Compound & Symmetry & Case & Functional & Remark & Change in relaxed ideal work of fracture per Mn atom (energy at the new surface minus that in the bulk, negative if embrittling) [eV] & Relative change in relaxed cleavage energy compared with the pristine crystal [%] & Ideal work of separation to form two relaxed surfaces [J m⁻²] \\
\hline
hexagonal aluminum nitride & #186 & cleavage along a (10-10) plane doped with Mn at Al sites, wurtzite structure, 1.62 Mn per nm² or 1 per 4 primitive cells of the plane, neutral cell, cut between atomic planes 1.79 Å apart, with Al and N outermost on both sides & PBEsol on rescaled r²SCAN geometries & not checked against measurements; may depend on the slab's thickness & -1.42 & -7.8 & 4.32 \\